r2SCAN run on SnCoGe (F-43m), As substituting for Ge, 1 in 8 finished: mean density of states in a window of roughly ±0.4 eV centred on E_F = 0.510 states/eV per atom
LDA run on NbW2MoTe8 (Pmm2), Sb substituting for Te (next to 1 Nb and 2 W), 1 in 16 finished: mean density of states in a window of roughly ±0.4 eV centred on E_F = 0.390 states/eV per atom
r2SCAN run on rutile VO2 (P42/mnm), Si substituting for O, 6.25% Si (remark: doubtful: the cell's symmetry or starting geometry may have kept it from a lower structure) finished: mean density of states in a window of roughly ±0.4 eV centred on E_F = 0.405 states/eV per atom, DOS spin polarization near E_F = 67.90 %, net magnetic moment of the simulation cell (spin only) = 7.446 μ_B, maximum local spin moment = 1.485 μ_B
r2SCAN run on Hf3Ir2CuAl3 (P31m), Pt substituting for Ir, 1 in 6 finished: mean density of states in a window of roughly ±0.4 eV centred on E_F = 0.312 states/eV per atom
r2SCAN run on Ti3ZnCN (P-3m1) finished: mean density of states in a window of roughly ±0.4 eV centred on E_F = 0.438 states/eV per atom
r2SCAN run on In (I4/mmm), substitutional Au dopant (AuIn), 1 in every 32 substituted finished: mean density of states in a window of roughly ±0.4 eV centred on E_F = 0.416 states/eV per atom
revTPSS run on BaSnRhGe2 (Fmm2) finished: mean density of states in a window of roughly ±0.4 eV centred on E_F = 0.418 states/eV per atom
vdW-DF2 run on CrPd3Au2 (P2/m) finished: mean density of states in a window of roughly ±0.4 eV centred on E_F = 0.841 states/eV per atom, maximum local spin moment = 3.142 μ_B
TM run on UReB4 (Cmmm) finished: mean density of states in a window of roughly ±0.4 eV centred on E_F = 0.684 states/eV per atom
r²SCAN+rVV10 run on AlB2N2P (P3m1), Si substitutional on N (SiN) (site 2 of 4), doped with 6.25% silicon finished: mean density of states in a window of roughly ±0.4 eV centred on E_F = 0.083 states/eV per atom
PBEsol run on Ca2Cu4GeAs3 (P-4m2) finished: mean density of states in a window of roughly ±0.4 eV centred on E_F = 0.272 states/eV per atom
r²SCAN+SOC run on MgRh3B (Amm2) finished: mean density of states in a window of roughly ±0.4 eV centred on E_F = 0.627 states/eV per atom
r2SCAN run on V2Ru3Ir3 (P-6m2), neutral Ru vacancy (Vac_Ru), 24-site supercell finished: mean density of states in a window of roughly ±0.4 eV centred on E_F = 0.893 states/eV per atom
HSEsol run on Pd2Cu13 (P-1) finished: mean density of states in a window of roughly ±0.4 eV centred on E_F = 0.233 states/eV per atom
vdW-DF-cx run on SrPt2In2 (P21/m), La substituting for Sr, 25% La finished: mean density of states in a window of roughly ±0.4 eV centred on E_F = 0.490 states/eV per atom
TM run on Cu4ZnHgSn2Se4Te4 (Amm2) finished: mean density of states in a window of roughly ±0.4 eV centred on E_F = 0.177 states/eV per atom
optB88-vdW run on Sc3Co2Ni7 (C2/m), neutral Co antisite on the Ni site (CoNi) (6-fold site), 36-site supercell finished: mean density of states in a window of roughly ±0.4 eV centred on E_F = 1.079 states/eV per atom, DOS spin polarization near E_F = -31.84 %, net magnetic moment of the simulation cell (spin only) = 10.57 μ_B, maximum local spin moment = 1.215 μ_B
EV93 run on YGa2Sb (P4/mmm), Sn substitutional on Sb (SnSb), 1 in every 8 substituted finished: mean density of states in a window of roughly ±0.4 eV centred on E_F = 0.386 states/eV per atom
PBEsol run on ScFe4Ga (F-43m), Co substituting for Fe, 1 in 16 finished: mean density of states in a window of roughly ±0.4 eV centred on E_F = 0.825 states/eV per atom, DOS spin polarization near E_F = -10.74 %, net magnetic moment of the simulation cell (spin only) = 24.22 μ_B, maximum local spin moment = 1.730 μ_B
r2SCAN run on TiRhAs (P31m), Mn substitutional on Ti (MnTi), 1 in every 9 substituted finished: mean density of states in a window of roughly ±0.4 eV centred on E_F = 0.686 states/eV per atom, DOS spin polarization near E_F = 3.04 %, net magnetic moment of the simulation cell (spin only) = 3.379 μ_B, maximum local spin moment = 4.079 μ_B
SCAN run on Bi2Te3-type In2Te3, Ta substitutional on In (TaIn), doped with 7.14% tantalum finished: mean density of states in a window of roughly ±0.4 eV centred on E_F = 0.247 states/eV per atom
r2SCAN run on Ca2Ir4CuGe3 (C222), Si substitutional on Ge (SiGe) (4-fold site), 1 in every 9 substituted finished: mean density of states in a window of roughly ±0.4 eV centred on E_F = 0.365 states/eV per atom
r2SCAN run on Hf4Zr2C3O2 (C2) finished: mean density of states in a window of roughly ±0.4 eV centred on E_F = 0.271 states/eV per atom, isotropic shear modulus μ (Hill approximation) = 122.8 GPa, Hill-averaged Young's modulus = 306.4 GPa, mixing energy relative to Zr6C3O2 and Hf6C3O2 in the C2/m structure = -1.950 meV/atom, polycrystalline Poisson's ratio ν (Hill average) = 0.247, longitudinal acoustic velocity (polycrystalline average) = 5.799 km s⁻¹
optB88-vdW run on Ti3TaNb3C7 (R3m) finished: mean density of states in a window of roughly ±0.4 eV centred on E_F = 0.312 states/eV per atom